Computed values

Formula; Case; Method; Remark; Zero-point correction to the activation energy of permeation (from triplet S2 gas) [eV]
added sulfur atom in amorphous WSi2; mean value for the set of cells; r2SCAN; "not checked against measurements; a learned potential made the glass"; 0.02